DFT results

| formula | symmetry | case | functional | result |
|---|---|---|---|---|
| Pd₂Am | No. 227 | - | DFT (r2SCAN) | absorption of a small sphere in water (400 to 700 nm) 15 μm²/μm³; absorption of a small sphere in water (700 to 1350 nm) 4.4 μm²/μm³ |
| Au6GaSb2 | C2/m | - | DFT (r2SCAN) | formation energy 0.02 eV/atom |
| ordered Mo₂Sn₀.₅Ge₀.₅C | No. 187 | - | DFT (r2SCAN) | field gradient Vzz (C) 0.39 ×10²¹ V/m²; field gradient's asymmetry (C) 0.00 |
| Y₆Si₂SbSe₃ | No. 12 | - | r2SCAN+rVV10 | reflectance (450 nm) 33 %; reflectance (550 nm) 33 %; reflectance (633 nm) 37 %; reflectance (650 nm) 37 % |
| winstanleyite (TiTe₃O₈) | - | - | DFT (r2SCAN) | mean Bader charge (Ti) 2.42 e; mean Bader charge (Te) 2.45 e; mean Bader charge (O) -1.22 e |
| MgSrTl₂F₆ | No. 12 | - | DFT (r2SCAN) | mean Bader charge (Tl) 0.86 e; mean Bader charge (Sr) 1.70 e; mean Bader charge (Mg) 1.79 e; mean Bader charge (F) -0.87 e |
| Sn₂AuPt₉ | No. 123 | Mössbauer hyperfine parameters of 119Sn | DFT (r2SCAN) | isomer shift against CaSnO3 or SnO2 (Sn) 1.31 mm/s; quadrupole splitting (Sn) 0.09 mm/s; field gradient Vzz (Sn) -1.09 ×10²¹ V/m²; field gradient's asymmetry (Sn) 0.00 |
| Ta₂Ba₂O₇ | No. 12 | - | DFT (r2SCAN) | electron mass (at 9° from the normal to the ab plane) 0.51 m_e; electron mass (along b) 0.57 m_e; electron mass (at 9° from a) 0.58 m_e |